Computed values

Tersoff (force field) gives ordered Ge0.25Si0.75 in P2/m ((001) biaxial strain, ε = +1.6%) a lowest zone-center optical phonon frequency (negative if imaginary) of 129.7 cm-1.

GGA-PBE predicts that S4TaW in P-6m2 (remark: doubtful: it includes the strain energy of another functional's geometry) has a formation energy from the elements of -1.00 eV per atom.

GGA-PBEsol gives Cu5Ni3 in P2/m (remark: doubtful) a mean density of states in a window of roughly ±0.2 eV centred on E_F of 0.875 states/eV per atom.

PET-OMAD-S (machine-learned potential) gives ZrTa2TiSi4 in Pmm2 (remark: doubtful: it relaxed to a cell whose proportions differ from the given one's by over 8%) a G_Hill of 62.53 GPa, a Hill Young's modulus E_H of 164.6 GPa, a Poisson's ratio (Hill) of 0.316, a longitudinal sound velocity v_l (polycrystalline) of 5.388 km/s, a S-wave velocity of the polycrystalline material of 2.796 km/s and an elastic Debye temperature θ_D of 370.4 K.

GGA-PBEsol predicts that Hf3NbO8 in Cmmm (remark: doubtful) has a mean density of states in a window of roughly ±0.4 eV centred on E_F of 0.336 states/eV per atom.

r2SCAN+D3(BJ) predicts that Sc6Se2Te7 in C2/m has a volume per atom of 28.9 Å^3/atom.

GGA-PBE predicts that GeSiZr in Fdd2 (under an applied pressure of 1.5 GPa) has a mean density of states in a window of roughly ±0.2 eV centred on E_F of 0.327 states/eV per atom.

r²SCAN predicts that IrO2 in Pa-3 has an incompressibility of 327 GPa.

GFN1-xTB (tight binding) gives CGe2 in P-3m1 (remark: without LO-TO splitting) a highest-frequency Γ mode without LO–TO splitting of 553 cm-1.

GGA-PBE predicts that NaTa3O8 in Pmmn (+2.4% uniaxial strain along [010]) has an average electron effective mass of 1.06 m₀.

GGA-PBEsol predicts that Zn2SeTe in P3m1 has an average electron effective mass of 0.09 m₀.

WC predicts that a sheet of Te2W (+0.8% in-plane biaxial strain) has a computed band gap of 1.12 eV.